* gas-phase reaction MoF6 + cyclo[CH2SiH2CH2SiH2] → Mo(CH2SiH2CH2SiH2F)F5, second reactant: a molecular model of a carbosilane ring of two Si; surface modeled: a low-k organosilicate: ωB97M-V//ωB97X-D3(BJ) (remark: not checked against measurements) ΔH_rxn at 298 K -112.0 kJ mol⁻¹, free enthalpy of reaction Δ_rG at 100 °C and 1 bar -58.9 kJ mol⁻¹, free enthalpy of reaction Δ_rG at 200 °C and 1 bar -43.4 kJ mol⁻¹, free enthalpy of reaction Δ_rG at 300 °C and 1 bar -27.8 kJ mol⁻¹, free enthalpy of reaction Δ_rG at 400 °C and 1 bar -12.2 kJ mol⁻¹
* gas-phase oxidative addition MoCp2 + SiH4 → MoH(SiH3)Cp2: ωB97M-V//ωB97X-D3(BJ) (remark: this method missed its lab check on transition metals' reaction enthalpies) ΔH_rxn at 298 K -132.5 kJ mol⁻¹, free enthalpy of reaction Δ_rG at 100 °C and 1 bar -67.5 kJ mol⁻¹, free enthalpy of reaction Δ_rG at 200 °C and 1 bar -50.7 kJ mol⁻¹, free enthalpy of reaction Δ_rG at 300 °C and 1 bar -34.2 kJ mol⁻¹, free enthalpy of reaction Δ_rG at 400 °C and 1 bar -17.9 kJ mol⁻¹
* gas-phase reaction ScBr3 + NH3 → ScBr2(NH2) + HBr: r2SCAN-D4//PBE0-D3(BJ) (remark: not checked against measurements) enthalpy of reaction at 298 K 92.4 kJ mol⁻¹
* the gas-phase reaction InCl2(NiPr2) → InHCl2 + iPrN=CMe2: r2SCAN-D4//PBE0-D3(BJ) (remark: not checked against measurements) enthalpy of reaction at 298 K 72.8 kJ mol⁻¹